DFT results

formula  symmetry  system  theory  remark  E_surf [J/m^2]
Sr2AgGa  Amm2  (010) facet, 4.5 Å film  HISS  doubtful: it includes the strain energy of another functional's geometry  0.52
LaY3S6  P21/m  (010) surface, 4.0 Å film  GGA-PBEsol  -  0.56
ScCoGe  P-62m  (10-10) facet, 5.5 Å film  HSE12s  doubtful: it includes the strain energy of another functional's geometry  0.51
Sr3Co2O4Cl2  I4/mmm  (101) surface, 11.4 Å film  r2SCAN+rVV10  doubtful: it includes the strain energy of another functional's geometry  0.91
Mn2Rh3Ge  Cmmm  (010) facet, 19.2 Å film  r²SCAN  -  1.67
In2AlP3  Cm  (010) facet, 12.2 Å film  HSE  -  0.79
MgTe (magnesium telluride)  P4_2/mnm  (100) facet, 7.8 Å film  r²SCAN  -  0.10
BeZn3Se4  R3m  (11-20) facet, 9.7 Å film  HSE  -  0.32
layered perovskite distrontium titanate  -  (001) facet, 18.8 Å film  SevenNet-l3i5 (machine-learned potential)  -  0.65
BeZn2S3  Imm2  (010) facet, 11.0 Å film  r²SCAN  -  0.59
NbW4Mo  P3m1  (11-20) facet, 9.0 Å film  r2SCAN+SOC  doubtful: it includes the strain energy of another functional's geometry  3.27
CaCo2Sn2  I4/mmm  (100) surface, 6.3 Å film  GGA-PBEsol  -  1.29
MnGaGe  I4/mmm  (001) facet, 11.5 Å film  HSE12s  doubtful: it includes the strain energy of another functional's geometry  0.65
BaAl2Te4  P4/nbm  (100) facet, 16.9 Å film  DFT-LDA  doubtful: it includes the strain energy of another functional's geometry  0.30
Cd3Se2Te  Imm2  (010) facet, 13.2 Å film  HISS  doubtful: it includes the strain energy of another functional's geometry  0.36
Sc5Co  C2/m  (100) facet, 10.1 Å film  GGA-PBEsol  -  1.17
ScNi2Sb  P6_3/mmc  (11-20) facet, 10.5 Å film  r²SCAN  -  1.50
YScIn2N4  I-4m2  (100) facet, 4.7 Å film  GGA-PBEsol  -  0.92
Zr3Pt2AuAl3  P-62m  (10-10) facet, 17.7 Å film  r²SCAN  -  2.08
BaLaTe2  R-3m  (11-20) facet, 11.6 Å film  r2SCAN+rVV10  -  0.77
Fe4Pt2Pd3  C2/m  (001) surface, 15.3 Å film  DFT-LDA  doubtful: it includes the strain energy of another functional's geometry  2.46
Ti3Ta2Ru4Co  P4mm  (110) facet, 8.6 Å film  GGA-PBEsol  -  2.48
CaIrSn3  I4mm  (100) surface, 4.7 Å film  r²SCAN  -  0.67
CsPb2Cl5  Immm  (100) facet, 6.5 Å film  PET-OMAD-S+D3(BJ) (machine-learned potential)  -  0.39
LiSeAsS  Cm  (010) surface, 7.9 Å film  PET-OMat-S+D3(BJ) (machine-learned potential)  -  0.44
V4AuC2S  P-6m2  (11-20) facet, 4.5 Å film  SevenNet-0 (machine-learned potential)  -  1.96
La3CSb  P6_3/mmc  (10-10) facet, 18.1 Å film  GGA-PBEsol  -  0.65
D019 Ti3Sn  -  (10-10) facet, 15.2 Å film  HSE  doubtful: it includes the strain energy of another functional's geometry  1.74
FeCoPt  Imm2  (100) facet, 5.3 Å film  GGA-PBEsol  -  2.42
CrPt5  P4/mmm  (110) facet, 3.8 Å film  MS1  doubtful: it includes the strain energy of another functional's geometry  2.41
RuNbO4  I4_1md  (110) facet, 7.2 Å film  HISS  doubtful: it includes the strain energy of another functional's geometry  1.37
MgCo3Al2  P4/mmm  (110) surface, 4.0 Å film  DFT-LDA  doubtful: it includes the strain energy of another functional's geometry  2.26